1. monoclinic ordered Mg₀.₅Zn₀.₅Ge₂O₅ (C2, No. 5): N12 enthalpy of mixing ΔH_mix from the C2/c end members MgGe₂O₅ and ZnGe₂O₅ 0.112 meV per atom